cinnabar-type mercury selenide [P3$_1$21], +4.5% biaxial strain in the (10-10) plane; HSE06@PBE; computed band gap 1.20 eV [measured: unstrained HgSe (F-43m): band gap 0.0 eV (zero-gap material)]
orthorhombic PZT 50/50 (Pb$_2$ZrTiO$_6$) [Pmm2], +1.5% biaxial strain in the (010) plane; GW (G0W0 from PBE); computed band gap 3.59 eV